First-principles data

Crystal; Case; Theory; Remark; Neutral Cl removal energy at frozen geometry [eV]
(100) face of silicon, 2×1 reconstructed and covered with one hydrogen per dimer atom, after 0.8 hydrogen atoms per square nanometer are swapped for chlorine; recoil ejection of Cl from the surface, 1.18 nm² slab at 0 K, outermost Cl launched along the outward normal, 1 bond to substrate Si; r2SCAN meta-GGA; this method missed its lab check on differences between elements' cohesive energies; 4.14